First-principles data

We ran rev-vdW-DF2 on CHCO adsorbed on Mo(110) and found that its shortest adsorbate-to-substrate C–Mo bond distance is 2.12 Å, its shortest adsorbate-to-substrate O–Mo bond distance is 2.19 Å, its C–H bond length in the adsorbate is 1.10 Å, its intra-adsorbate C–C bond length is 1.41 Å and its C–O bond length in the adsorbate is 1.29 Å.